First-principles data

orthorhombic RhCo3 (space group Cmc21) was studied in SevenNet-0 (machine-learned potential) (remark: without LO-TO splitting), where its highest Γ-point phonon frequency equals 262 cm⁻¹.